orthorhombic LiMgN in Pnma was studied in optB86b-vdW, where its density equals 2.40 g/cm³. Experiment gives LiMgN (antifluorite type) a density of 2.41 g/cm³.

Within r²SCAN+rVV10, TlGa2(BO3)3 in P-3c1 is found to have a net magnetic moment of 0.00 μB/atom.

monoclinic K2Sb4O11 in C2/m was studied in r2SCAN meta-GGA, where its net magnetic moment equals 0.00 μB/atom.

hexagonal Ta2MnAl3 in P6_3/mmc was studied in r2SCAN meta-GGA, where its calculated band gap equals 0.00 eV.

The (211) surface of VMo in Pm-3m was studied in DFT (PBEsol), where its surface energy equals 3.25 J/m2.

wurtzite MgTe in P63mc was studied in HSE06 hybrid DFT, where its calculated least direct gap equals 3.37 eV. Measurements on it find a band gap of 3.49 eV (β, wurtzite, direct).

Interstitial Co in MoO3-II in P21/m was studied in the study of a defect (r²SCAN+rVV10, against HSE06's band edges), where its defect's formation energy in mid-gap, under the growth that favours it equals 0.84 eV and its mid-gap cost of interstitial Co from its element equals -1.41 eV.

monoclinic SrBiGe(OH)Se3 in C2/m was studied in r²SCAN+rVV10, where its volume equals 22.9 Å³/atom.

orthorhombic LuTh2GeSi4 in Amm2 was studied in HSE06 hybrid DFT, where its calculated band gap equals 0.00 eV.

Within r2SCAN meta-GGA, trigonal Zr3Ta6C8 in P-31m is found to have a volume of 12.3 Å³/atom.

The (01-12) surface of Hf4CN in R-3m was studied in r2SCAN meta-GGA, where its work function equals 3.56 eV.

Within DFT (PBEsol), C14 W2Co3Si (10-12) (spin polarization neglected) is found to have a work function of 4.73 eV.